Simulation summary

Formula & Symmetry & Case & Theory & Remark & Result & experimental value \\
\hline
AlB2-type B$_2$Mn & P6/mmm, No. 191 & shear strain of +1.12% between the [0001] and [11-20] directions & OFR2 & - & electronic density of states near the Fermi level (within about 0.4 eV) 0.207 states/eV per atom; maximum site-projected spin moment 2.512 μB; energy relative to the unstrained structure 0.385 meV/atom; stress in shear 1.436 GPa & unstrained B2Mn (P6/mmm): ordered moment = 2.6 μB (for Mn, 77 K) \\
InMgRh$_2$ & R-3m, No. 166 & - & WC & - & electronic density of states near the Fermi level (within about 0.4 eV) 0.389 states/eV per atom & - \\
ZrTaB4 & P6/mmm & 1 + 1 superlattice & r²SCAN & - & electronic density of states near the Fermi level (within about 0.4 eV) 0.223 states/eV per atom; ħω_p (directional average) 7.408 eV; ω$_p$ (basal plane) 7.597 eV; Drude plasma frequency for light polarized along c 7.013 eV; direction-averaged ρλ 8.941 10⁻¹⁶ Ω m²; ρ$_{0λ}$ within the basal plane 8.537 10⁻¹⁶ Ω m² & - \\
YTi2Al9 & P-3m1 & - & LDA & - & electronic density of states near the Fermi level (within about 0.4 eV) 0.462 states/eV per atom; E$_{mix}$ (ref. YAl$_3$ and TiAl$_3$, both Pm-3m) 25.02 meV/atom & - \\
Mg6IrRh2Cu3 & C2/m & - & LDA (VWN) & - & electronic density of states near the Fermi level (within about 0.4 eV) 0.339 states/eV per atom & - \\
Ir$_4$La$_4$NiPd & C2/m, No. 12 & - & r²SCAN & - & electronic density of states near the Fermi level (within about 0.4 eV) 0.578 states/eV per atom; Γ-point frequency of the computational cell's topmost phonon branch 247.3 cm⁻¹; E$_{mix}$ (ref. La$_2$Ir$_2$Ni and La$_2$Ir$_2$Pd, both Immm) -0.425 meV/atom & - \\
InMg$_3$Ni$_2$Sc$_4$ & Amm2, No. 38 & - & HSE12s & - & electronic density of states near the Fermi level (within about 0.4 eV) 0.400 states/eV per atom & - \\
AlW$_2$ & I4/mmm, No. 139 & - & LDA & doubtful: the average over energy may be far from the value at the Fermi level itself, and can even change the other way & electronic density of states near the Fermi level (within about 0.4 eV) 0.638 states/eV per atom & - \\
MnHfSb2 & P-3m1 & - & mTASK & - & electronic density of states near the Fermi level (within about 0.4 eV) 0.265 states/eV per atom; electron spin polarization in an energy window around E$_F$ -7.51 %; maximum site-projected spin moment 4.356 μB & - \\
GaGeInTe$_3$ & C2, No. 5 & - & r²SCAN & - & electronic density of states near the Fermi level (within about 0.4 eV) 0.371 states/eV per atom & - \\
TiMo3Se2Te6 & P3m1 & +2% uniaxial strain along [1-100] & rVV10 & - & electronic density of states near the Fermi level (within about 0.4 eV) 0.325 states/eV per atom; energy relative to the unstrained structure 3.020 meV/atom; axial stress under uniaxial loading (tensile positive) 1.894 GPa & - \\
1T-Te$_2$Ti & P-3m1, No. 164 & - & MVS & - & electronic density of states near the Fermi level (within about 0.4 eV) 0.448 states/eV per atom & - \\
AuIr$_2$Zn$_3$ & P4/mmm, No. 123 & - & optB88-vdW & - & electronic density of states near the Fermi level (within about 0.4 eV) 0.365 states/eV per atom & - \\
RuPdO4 & Cmmm & - & PBEsol & - & electronic density of states near the Fermi level (within about 0.4 eV) 0.612 states/eV per atom & - \\
Sc2Ni3Rh3B4 & Cmmm & - & optB88-vdW & - & electronic density of states near the Fermi level (within about 0.4 eV) 0.444 states/eV per atom & - \\
CdIn$_2$Pd$_9$ & P-3m1, No. 164 & - & revTPSS & - & electronic density of states near the Fermi level (within about 0.4 eV) 0.841 states/eV per atom & - \\
CuNb$_2$Pt & C2/m, No. 12 & - & r²SCAN & - & electronic density of states near the Fermi level (within about 0.4 eV) 0.672 states/eV per atom; Γ-point frequency of the computational cell's topmost phonon branch 259.2 cm⁻¹ & - \\
MoW2Co & Ama2 & - & PBEsol+SOC & - & electronic density of states near the Fermi level (within about 0.4 eV) 1.117 states/eV per atom; maximum site-projected spin moment 0.925 μB; maximum absolute site-resolved orbital moment m$_{orb}$ 0.126 μB & - \\
TaNbCo6Al4 & I4/mmm & - & AM05 & - & electronic density of states near the Fermi level (within about 0.4 eV) 0.603 states/eV per atom & - \\
Bi$_3$In$_2$SbTe$_2$ & P1, No. 1 & - & HSE06 & - & electronic density of states near the Fermi level (within about 0.4 eV) 0.248 states/eV per atom & - \\
Co$_2$La$_2$NiRh & C2/m, No. 12 & - & PBEsol & - & electronic density of states near the Fermi level (within about 0.4 eV) 0.983 states/eV per atom; electron spin polarization in an energy window around E$_F$ -30.08 %; G$_{VRH}$ 31.07 GPa; Young's modulus (Voigt–Reuss–Hill average) 85.98 GPa; Γ-point frequency of the computational cell's topmost phonon branch 237.3 cm⁻¹; maximum site-projected spin moment 0.647 μB & - \\
ordered Ta$_2$Si$_{0.75}$Ge$_{0.25}$ & P422, No. 89 & - & OFR2 & - & electronic density of states near the Fermi level (within about 0.4 eV) 0.585 states/eV per atom & - \\
AlTi & Pnma, No. 62 & - & r²SCAN-L & - & electronic density of states near the Fermi level (within about 0.4 eV) 0.669 states/eV per atom & - \\
CuFe$_2$Pt & P4/mmm, No. 123 & - & BEEF-vdW & - & electronic density of states near the Fermi level (within about 0.4 eV) 0.682 states/eV per atom; electron spin polarization in an energy window around E$_F$ -58.73 %; maximum site-projected spin moment 2.872 μB & - \\